*MoF6 → *MoF5 + *F on NH*-precovered Mo(110), 5.3 NH* nm⁻² (1.12 nm² cell) was studied in rev-vdW-DF2 (remark: this method missed its lab check on clean surfaces' barriers; the layer rearranges into a higher form than its reference, and a lower one may exist; any barrier to entering the layer is left out; DFT didn't follow the whole path; the saddle is mainly another motion than the bond's breaking), where its apparent activation energy relative to the gas-phase reactant equals -2.53 eV. Within optB88-vdW//rev-vdW-DF2, the reaction Ru(EtCp)(dmpd)* → Ru(dmpd)* + (EtCp)* on Ru(0001) (dmpd: 2,4-dimethylpentadienyl) (remark: the same calculation in rev-vdW-DF2 missed its lab check; a lower path, on which other bonds change too, may exist; DFT didn't follow the whole path; the saddle is mainly another motion than the bond's breaking) is found to have an apparent activation energy relative to the gas-phase reactant of -0.52 eV. the elementary step O3* → O2* + O* on O-covered Rh(111) with 9.9 preadsorbed O atoms per nm² (1.01 nm² cell) was studied in RPBE//rev-vdW-DF2 (remark: the saddle has no imaginary mode on a rigid slab; the layer rearranges into a higher form than its reference, and a lower one may exist; the search may have missed a lower arrangement of the layer), where its apparent activation energy relative to the gas-phase reactant equals -0.14 eV.